* 2H-aluminum nitride, Y_Al–V_Al center, net magnetization 3 μB (q = 0), 2 μB (q = -1): HSE06 (remark: the spin is unsure) transition level above valence band (0/-1) 1.67 eV, transition level below conduction band (0/-1) 3.92 eV
* Si [Fd-3m], ordered alloy with Al on 1 of 16 Si sites, neutral Si15Al cell of symmetry F-43m: r2SCAN mean lattice constant a (of the host's cell) 5.472 Å, volume change per Al atom (from the pure host) 5.6 Å³